Calculated properties

a mean-field microkinetic model on optB88-vdW//rev-vdW-DF2 (worse than guessing on published processes) gives thermal ALD of MoSi2 on Mo/Si-terminated tetragonal MoSi2(110) from Mo(N(CH3)2)4, then Si2H6 (doses: 10 Pa for 2 s then 100 Pa for 10 s, with 5 s purges) (remark: this model missed its lab check; growth from the precursor alone may be false; the model has no sink for the precursor's carbon, so any that stays limits growth; saturation is unsure, as dense layers rebuild the surface; unlimited, CVD-like growth from an endless supply of gas, with solid C favoured; the precursor alone deposits more if its residues can form a compound; not yet steady) a net Mo gain per ALD cycle at a substrate temperature of 300 °C of 0.59 atoms/nm² and a net Si gain per ALD cycle at a substrate temperature of 300 °C of 1.2 atoms/nm².
a mean-field microkinetic model on optB88-vdW//rev-vdW-DF2 (worse than guessing on published processes) gives thermal ALD of Mo on Mo(110) from MoCp2Cl2, then AlH3(N(CH3)3) (doses: 10 Pa for 2 s then 100 Pa for 10 s, with 5 s purges) (remark: this model missed its lab check; the precursor already loosens a ligand as it lands; the model has no sink for the precursor's carbon, so any that stays limits growth; the cycles deposit an excess of the co-reactant's metal, with solid C favoured; the co-reactant alone keeps depositing its own metal) a net Mo gain per ALD cycle at a substrate temperature of 100 °C of 0.00 atoms/nm².